crystal; case; functional; remark; shortest bond length Ru-Ru [Å]; longest bond length Ru-Ru [Å]; bond length Ru-C (to the adsorbate) [Å]; bond length Ru-Ru (to the adsorbate) [Å]
clean Ru(0001); "surface Ru atom (bonded to 9 Ru, and to 2 C and Ru of the adsorbate; 0.2 Å above the adsorbate-free surface's top heavy atom) beside reacted RuCp2 (split into C10H9Ru (on Ru) and H (on Ru)), coverage 0.99 per nm²"; r2SCAN+rVV10; other products may be lower; 2.70; 2.76; 2.16; 2.77